With hybrid DFT (HSE06), we obtain for substitutional Ti in cubic diamond (C) (+1 charge state, S = 1/2, symmetry close to C1) a N↑ − N↓ summed over all C atoms of 0.80 electrons and a N↑ − N↓ summed over all Ti atoms of 0.20 electrons.
Calculations on Si-site Os in 4H-SiC (4H host, h site of the Si sublattice, -1 charge state, spin-1/2, near-Cs symmetry) with hybrid DFT (HSE06) yield a N↑ − N↓ summed over all C atoms of 0.30 electrons, a N↑ − N↓ summed over all Os atoms of 0.38 electrons and a N↑ − N↓ summed over all Si atoms of 0.32 electrons.
Calculations on the C-S pair (C_O–S_O) in alpha-quartz SiO2 (P3221) (+1 charge state, S = 1/2, symmetry close to C1) with hybrid DFT (HSE06) yield a N↑ − N↓ summed over all C atoms of 0.73 electrons, a N↑ − N↓ summed over all O atoms of 0.10 electrons, a N↑ − N↓ summed over all S atoms of 0.10 electrons and a N↑ − N↓ summed over all Si atoms of 0.07 electrons.
Calculations on C on O's site next to Sn on Hf's site in monoclinic HfO2 (P21/c) (charge +1, spin 1/2, on the O site with 3 Hf at a mean 2.08 Å, about C1 symmetry) with hybrid DFT (HSE06) (remark: this charge is never the stable one) yield a N↑ − N↓ summed over all C atoms of 0.69 electrons, a N↑ − N↓ summed over all Hf atoms of 0.10 electrons, a N↑ − N↓ summed over all O atoms of 0.21 electrons and a N↑ − N↓ summed over all Sn atoms of -0.01 electrons.
Calculations on C on O's site next to Ge on Zr's site in monoclinic ZrO2 (P21/c) (charge -1, spin 1/2, on the O site with 4 Zr at a mean 2.21 Å, about C1 symmetry) with r²SCAN on HSE06 geometries (remark: this charge is never the stable one) yield a N↑ − N↓ summed over all C atoms of 0.72 electrons, a N↑ − N↓ summed over all Ge atoms of 0.00 electrons, a N↑ − N↓ summed over all O atoms of 0.18 electrons and a N↑ − N↓ summed over all Zr atoms of 0.10 electrons.
Calculations on C on O's site in beta-Ga2O3 (C2/m) (charge -1, spin 1/2, on the O site with 3 Ga at a mean 1.87 Å, about Cs symmetry) with PBEsol on HSE06 geometries yield a N↑ − N↓ summed over all C atoms of 0.75 electrons, a N↑ − N↓ summed over all Ga atoms of 0.05 electrons and a N↑ − N↓ summed over all O atoms of 0.20 electrons.